Simulation summary

- reaction Ru(cymene)(tmm)* → Ru(tmm)* + cymene* on Ru(0001) precovered with 10.1 H per nm², 1.59 nm² cell, cymene: p-cymene, tmm: trimethylenemethane: RPBE//rev-vdW-DF2 (remark: the search may have missed a lower arrangement of the layer; DFT didn't follow the whole path; the reactant is unbound in this method, so this means little) activation energy (Ea) relative to the adsorbed reactant state 0.92 eV
- elementary step HCHO* → CH2* + O* on CH2CHCH2-covered Rh(111) with 3.0 preadsorbed CH2CHCH2 per nm², 1.01 nm² cell: rev-vdW-DF2 (remark: this method missed its lab check on clean surfaces' barriers) activation energy (Ea) relative to the adsorbed reactant state 1.11 eV, reverse activation energy relative to the separately adsorbed products 1.32 eV, transition-state destabilization relative to the clean surface, both energies referenced to the gas (positive = less stable) 0.03 eV
- the reaction CH2C(O)CCHC* → CHC(O)CCHC* + H* on Ir(100): optB88-vdW//rev-vdW-DF2 (remark: the same calculation in rev-vdW-DF2 missed its lab check) activation energy (Ea) relative to the adsorbed reactant state 0.39 eV
- reaction Si2Cl6* → 2 SiCl3* on Si-terminated CoSi2(111) precovered with 2.7 (EtCp) per nm², 1.49 nm² cell: r2SCAN+rVV10//rev-vdW-DF2 (remark: the same calculation in rev-vdW-DF2 missed its lab check on clean surfaces' barriers; only an estimate, as no saddle converged) activation energy (Ea) relative to the adsorbed reactant state 3.22 eV, Ea,app (from the gas-phase reactant) 2.76 eV
- the reaction Cu(hfac)(cod)* → Cu(cyclo[CH2CH2CHCHCH2CHCHCH])(hfac)* + H* on Al-terminated θ-CuAl2(001) precovered with 1.6 hfac per nm², 1.83 nm² cell, cod: 1,5-cyclooctadiene, hfac: hexafluoroacetylacetonate: rev-vdW-DF2 (remark: this method missed its lab check on clean surfaces' barriers; the surface itself rearranges; the layer rearranges into a higher form than its reference, and a lower one may exist; an adsorbed state may be short-lived; it may split as it lands; the barrier may be far too high, as the path may not begin at the reactant's lowest pose; the barrier may be too low, as DFT didn't follow the whole path) activation energy (Ea) relative to the adsorbed reactant state 1.95 eV
- reaction NiCp(NO)* → Ni(NO)* + (Cp)* on Al/Ni-terminated NiAl(110) precovered with 6.4 CH3 per nm², 0.94 nm² cell: optB88-vdW//rev-vdW-DF2 (remark: the same calculation in rev-vdW-DF2 missed its lab check on clean surfaces' barriers; a lower path may have been missed; only an estimate, as no saddle converged) activation energy (Ea) relative to the adsorbed reactant state 2.43 eV, Ea,app (from the gas-phase reactant) 0.52 eV
- the reaction MoHCp(CO)3* → MoH(cyclo[CCHCHCHCH])(CO)3* + H* on Mo(110) precovered with 11.4 H per nm², 1.75 nm² cell: RPBE//rev-vdW-DF2 (remark: it may split as it lands; the barrier may be far too high, as the path may not begin at the reactant's lowest pose) activation energy (Ea) relative to the adsorbed reactant state 1.79 eV